Simulation summary

MgGaSiAs₃ (C222₁) was studied in r²SCAN+rVV10, where its density equals 4.18 g/cm³, its energy above competing phases equals 23 meV/atom and its cohesive energy equals 3.54 eV/atom.
MgSi₂P₂Cl₂ (R-3m) was studied in r²SCAN+rVV10, where its density equals 2.37 g/cm³, its energy above competing phases equals 9 meV/atom and its cohesive energy equals 4.07 eV/atom.
NF3 (I23) was studied in r²SCAN+rVV10, where its density equals 1.80 g/cm³, its energy above competing phases equals 22 meV/atom and its cohesive energy equals 2.42 eV/atom.
Within r²SCAN, sulvanite-type copper vanadium selenide is found to have a density of 5.33 g/cm³, an energy above competing phases of -124 meV/atom and a cohesive energy of 3.88 eV/atom.
Experimentally, TeO3 (R-3c) has a density of 5.08 g/cm³ (288 to 298 K). Within r²SCAN, β-tellurium(VI) oxide is found to have a density of 6.32 g/cm³, an energy above competing phases of -52 meV/atom and a cohesive energy of 3.63 eV/atom.
Within r²SCAN, Fe₂Al (I4/mmm) is found to have a density of 6.19 g/cm³, an energy above competing phases of 27 meV/atom, a cohesive energy of 4.51 eV/atom and a states at Fermi level of 0.41 per eV per atom.
Measurements on TaB2 (P6/mmm) find a density of 12.58 g/cm³. AlB2-type TaB2 (P6/mmm) was studied in PBEsol, where its density equals 12.42 g/cm³, its energy above competing phases equals 33 meV/atom and its states at Fermi level equals 0.32 per eV per atom.
Cs₂TiSnMo₂O₈(AsO₄)₂ (P-1) was studied in r²SCAN, where its density equals 3.99 g/cm³, its energy above competing phases equals 31 meV/atom and its cohesive energy equals 5.04 eV/atom.
Within r²SCAN+U, NaNi₄O₈ (P6₃/mmc) is found to have a density of 4.15 g/cm³, an energy above competing phases of 55 meV/atom and a states at Fermi level of 0.18 per eV per atom.
Within r²SCAN+U, Mg₄NiO₅ (P6₃/mmc) is found to have a density of 4.22 g/cm³ and an energy above competing phases of 19 meV/atom.
As measured, Zr (P63/mmc) has a density of 6.506 g/cm³ (hcp) and a cohesive energy of 146 kcal/mol (hcp, heat of sublimation). alpha-zirconium was studied in r²SCAN, where its density equals 6.45 g/cm³, its energy above competing phases equals 12 meV/atom, its cohesive energy equals 5.68 eV/atom and its states at Fermi level equals 0.76 per eV per atom.
K₃BaBi₄O₁₂ (Im-3m) was studied in r²SCAN+rVV10, where its density equals 7.14 g/cm³, its energy above competing phases equals 0 meV/atom, its cohesive energy equals 4.00 eV/atom and its states at Fermi level equals 0.04 per eV per atom.
TiTa₂O₆ (P4₂/mnm) was studied in r²SCAN, where its density equals 8.06 g/cm³, its cohesive energy equals 7.23 eV/atom and its states at Fermi level equals 0.069 per eV per atom.
Within r²SCAN, SrHgHfZrO6 (Pc) is found to have a density of 8.02 g/cm³, an energy above competing phases of 64 meV/atom and a cohesive energy of 6.10 eV/atom.
IrPdIn₂ (P4/mmm) was studied in r²SCAN, where its density equals 12.83 g/cm³, its energy above competing phases equals 35 meV/atom, its cohesive energy equals 4.37 eV/atom and its states at Fermi level equals 0.22 per eV per atom.
ScHf₂Ta₄Nb₈ (I4/m) was studied in r²SCAN, where its density equals 11.00 g/cm³, its energy above competing phases equals 65 meV/atom, its cohesive energy equals 6.59 eV/atom and its states at Fermi level equals 1.34 per eV per atom.